Computed values

Within MACE-MPA-0+D3(BJ) (machine-learned potential), Ca3SSe2 (No. 164) is found to have a volume of 24.5 Å³ per atom.